First-principles data

SG4 run on Hf3PtAl3Ge2 [P-62m], (10-10) surface, 17.6 Å film finished: vacuum work function = 3.61 eV
DFT-HSE06 run on V3Sn [P4/mmm, tetragonal], Pb_{Sn}, substitution level 1/8 finished: ΔE_sub = 1.15 eV
DFT-HSE06 run on Ti3FeIr2 [P4/mmm, tetragonal], (101) slab, 5.6 Å slab (remark: doubtful: it includes the strain energy of another functional's geometry) finished: E_surf = 2.77 J m⁻²
DFT-PBEsol run on CrAu8 [I4/mmm], (110) surface, 12.2 Å film finished: E_surf = 1.11 J m⁻²
OFR2 run on Cr3MoB4 [Cm] (remark: doubtful: it includes the strain energy of another functional's geometry) finished: E_mix (ref. CrB and MoB, both Cmcm) = 35.38 meV per atom
MS1 run on MnAl2Ge, (001) film, around 8 Å in thickness, indices relative to the ordered structure's axes, outermost Al exchanged for Tl finished: DOS near E_F (about ±0.2 eV) = 0.531 states/eV per atom, spin polarisation near the Fermi level = -42.14 %, highest spin moment of any atom = 2.774 μ_B
DFT-PBEsol run on Li3NdBi2 [P-3m1, trigonal], (11-20) slab, 4.7 Å slab (remark: doubtful) finished: vacuum work function = 3.66 eV
HISS run on CoCrAs2 [Pmn2_1, orthorhombic], (100) slab, 10.4 Å slab (remark: doubtful: it includes the strain energy of another functional's geometry) finished: E_surf = 1.17 J m⁻²
optB88-vdW run on Cs2LuAgBr6 [Fm-3m, cubic], neutral V_{Cs}, 30-atom simulation cell (remark: doubtful: the moment doesn't fit the electron count, so bands are partly filled on this k-mesh) finished: calculated max. energy gap near E_F = 3.031 eV, calculated HOMO-LUMO energy gap ΔE_HL = 0.000 eV
r2SCAN+SOC run on Nb3Mo13 [Pm-3m], Re substituting for Mo (site 3 of 4), 1 in 26 (remark: doubtful: it includes the strain energy of another functional's geometry) finished: ΔE_sub = -0.08 eV
DFT-r2SCAN run on TaW2 [P6_3/mmc, hexagonal] finished: V/N = 17.3 Å3/atom
DFT-r2SCAN run on V12Co3Pd [Fm-3, cubic] finished: DOS near E_F (about ±0.4 eV) = 1.052 states/eV per atom, E_mix (ref. V3Co and V3Pd, both Pm-3n) = 2.419 meV per atom
r2SCAN-L run on VMo2CrO6 [R3, rhombohedral], neutral Mo_{i}, vs. pure elements, 40 atoms/cell (remark: doubtful: it includes the strain energy of another functional's geometry) finished: formation energy E_f = 2.78 eV
DFT-r2SCAN run on ZrVS4 [Pc], (010) surface, 6.0 Å film finished: CBM depth below vacuum = 5.49 eV
DFT-PBEsol run on HfTaB4 [P6/mmm, hexagonal] (remark: doubtful) finished: DOS near E_F (about ±0.4 eV) = 0.229 states/eV per atom
DFT (LDA) run on Zr3Ge2SiN8 [Imm2], neutral N vacancy (next to 1 Ge and 3 Zr), 28-atom cell, from the pure elements (remark: doubtful: it includes the strain energy of another functional's geometry) finished: formation energy E_f = 3.16 eV